According to r2SCAN with HSE06 band edges, a missing Nb atom (v_{Nb}) in AlNbO8Sr4 (No. 14) (remark: further charges may be stable) has an unpaired electron count at charge +3 of 2, an unpaired electron count at charge +2 of 1, an unpaired electron count at charge +1 of 0.00, an unpaired electron count at charge 0 of 1, an unpaired electron count at charge -1 of 0.00 and an unpaired electron count at charge -5 of 0.00.